LaYO$_3$ in #12 was studied in MS-PBEl (remark: doubtful: it includes the strain energy of another functional's geometry), where its energy of mixing from La2O3 and Y2O3 in the P-3m1 structure equals 22.93 meV/atom.